DFT results

When a neutral nitrogen vacancy defect (Vac_N) in Mn₄ZnN₅ (I4/m) is calculated with DFT (r2SCAN), the energy of a vacancy of the most electronegative element is 0.46 eV and the change of the net moment by a vacancy is 0.30 μB.